First-principles data

Crystal, Symmetry, Functional, Remark, Volume [Å³ per atom]
LaPd3Au2, "P6/mmm, hexagonal", GGA-PBEsol, -, 18.9
MnGa2SO3, "P1, triclinic", r²SCAN, not the ground state, 15.2